{"formula": "C", "sg": "Fd-3m", "case": "Mg on C's site next to O on C's site, charge 0, spin 1, about Cs symmetry, nucleus: C with 3 C at 1.49 to 1.50 Å and 1 Mg at 2.43 Å, with the most spin", "xc": "r2SCAN on HSE06 geometries", "remark": "the ground state is unsure; in a test radical the isotropic part was over 25% off the all-electron value", "¹³C Fermi contact term a [MHz]": 96.3, "anisotropic ¹³C HFC A_aniso (A∥ = A_iso + 2A_aniso) [MHz]": 39.9}
{"formula": "4H-silicon carbide", "sg": "P6_3mc, No. 186", "case": "beryllium incorporated on the silicon sublattice complexed with boron incorporated on the silicon sublattice, 4H polytype, charge 0, spin 1/2, on the hexagonal site of Si and the hexagonal site of Si, about C1 symmetry, nucleus: C with 1 Be at 1.81 Å and 3 Si at 1.86 Å, 3.07 Å from the atom with the most spin", "xc": "r2SCAN on HSE06 geometries", "remark": "the cell is far too small for this state; in a test radical the isotropic part was over 25% off the all-electron value", "¹³C Fermi contact term a [MHz]": 7.28, "anisotropic ¹³C HFC A_aniso (A∥ = A_iso + 2A_aniso) [MHz]": 5.08}